Simulation summary

According to r²SCAN, TiMoCo3Pt3 (space group P-4m2) (remark: doubtful) has an E_f of -0.3 eV/atom.
According to GFN1-xTB (tight binding), Al4GaP3As2 (space group Cm) has a Debye temperature derived from elastic moduli of 390.9 K.
At the r²SCAN level, Ba4Ir2AuZn (space group P-6m2) shows a density of 6.519 g/cm3, a nearest-neighbor distance averaged over all atoms of 2.973 Å, a cell length a of 4.535 Å, a cell length c of 17.11 Å and an average distance from the Ir site to its 3 nearest neighbors of 2.618 Å.
According to HSE, Cs2KYBr6 (space group P4/mmm) (ordered P4/mmm structure with 33% unlike-atom pairs) has an energy difference ΔE with respect to the Fm-3m ordered configuration of 100.6 meV per atom.
According to GGA-PBEsol, Ag2GeS3 (space group Cc) has an orientationally averaged effective hole mass (harmonic average) of 0.236 m₀.
At the HSE level, Co5Al6 (space group Immm) (uniaxial ε_[100] = +1.6%, ε⊥ = 0) shows a density of states within about 0.4 eV of the Fermi energy of 0.255 states/eV per atom, an E_strain of 3.398 meV per atom and a stress along the uniaxial loading direction (positive for tension) of 5.560 GPa.
According to HSE, In6GaN7 (space group R3) (ε_[1-100] = +1.2%, uniaxial) has a calculated Eg^dir of 0.687 eV.
According to HSE, MnInSi (space group Pnma) (at the lattice parameters of MnAlSi) has a calculated Eg^dir of 1.751 eV.
At the GGA-PBEsol level, Co3Ag4Cu (space group P2/m) (+1.5% (001) biaxial strain) shows a cell length a of 4.805 Å, a cell parameter along the b axis of 2.689 Å, a cell length c of 8.711 Å, a density of 9.932 g/cm3, a nearest-neighbor distance averaged over all atoms of 2.569 Å and a minimum distance from Co to its nearest neighbors of 2.452 Å.
According to SevenNet-l3i5 (machine-learned potential), FeCo4Zn5 (space group P4/mmm) (remark: doubtful: it relaxed to a cell whose proportions differ from the given one's by over 8%) has an E_f of 0.0 eV/atom.
At the HSE06+D3(BJ) level, C4H8N10O8 (space group P-1) shows a calculated energy band gap of 3.8 eV.
At the rMS-RPBEl level, CrAu3 (space group P63/mmc) (moments aligned in the same direction) shows a calculated energy band gap of 0.0 eV.